Simulation summary

mBEEF predicts that the Rh-Ir-Al compound Rh$_4$IrAl$_5$ (space group P4/mmm, tetragonal) (remark: doubtful: it includes the strain energy of another functional's geometry) has a formation energy per atom of -1.26 eV/atom.
DFT-PBEsol predicts that Ba2BiTaO6 (space group R-3) (+2% biaxial strain in the (10-10) plane, other dimensions held) has a minimum optical phonon frequency ω$_{min}$ at the Γ point (imaginary modes negative) of -37.89 cm-1, an average electronic part of the relative permittivity of 5.690 and a mean long-wavelength refractive index of 2.385.
DFT-r2SCAN gives the hafnium niobium vanadium nitride HfNbVN$_3$ (space group Cm, monoclinic) a calculated E$_g$ of 0.00 eV.
optB88-vdW gives Tl2VF6 (space group Fm-3m) a total magnetic moment per atom of 0.11 μ_B/atom.
LDA (VWN) predicts that the Ti-Ga-Al compound TiGa$_2$Al$_3$ (space group P$\bar{4}$m2, tetragonal) has a density of states within about 0.2 eV of the Fermi energy of 0.427 states/eV per atom.
DFT-r2SCAN predicts that the yttrium scandium silver selenide Y$_2$Sc$_3$AgSe$_8$ (space group R3m, rhombohedral) has a V/N of 26.9 A^3/atom.
DFT (LDA) gives Mg2Pd3Ga (space group P-3m1) a V/N of 14.6 A^3/atom.
PET-OMAD-S (machine-learned potential) gives the Ca-Pt-Al compound CaPtAl (space group P$\bar{6}$2m, hexagonal) a formation energy per atom of -0.90 eV/atom.
r2SCAN+D3(BJ) predicts that Bi$_2$Li$_2$O$_2$SSe (space group P4mm, tetragonal) (remark: without LO-TO splitting) has a highest Γ-point phonon frequency of 499 cm-1.
r2SCAN+D3(BJ) gives cinnabar-type HgSe (space group P3221) (-1.5% biaxial strain in the (11-20) plane) a length of lattice vector a of 4.280 Å, a c lattice constant of 9.660 Å, a ρ of 8.970 g/cm³, a mean nearest-neighbor separation of 2.520 Å, a minimum first-shell distance around Se of 2.518 Å and a maximum first-shell bond length around selenium of 2.522 Å. Experiment gives unstrained HgSe (F-43m) a density of 8.25 g/cm³ (300 K).
HISS+SOC gives As$_6$In$_7$P (space group R3m, rhombohedral) (under 4 GPa) a calculated E$_g$ of 1.13 eV.
rev-vdW-DF2 gives BrOP (space group P4/nmm, tetragonal) a calculated lowest direct bandgap of 1.284 eV.
DFT-r2SCAN gives GePt$_3$Si$_2$TiZr$_2$ (space group Imm2, orthorhombic) (shear strain of +2.25% between the [010] and [001] directions) a calculated E$_g$ of 1.32 eV.
PBEsol0 predicts that CaPbF4 (space group P4/mmm) has a calculated E$_g$ of 6.40 eV.
SCAN gives the barium iridium hydride BaIrH$_6$ (space group R$\bar{3}$m, rhombohedral) a total magnetic moment per atom of 0.12 μ_B/atom.
DFT-r2SCAN predicts that GeSi8C (space group R3m) (remark: without LO-TO splitting) has a highest Γ-point phonon frequency of 734 cm-1.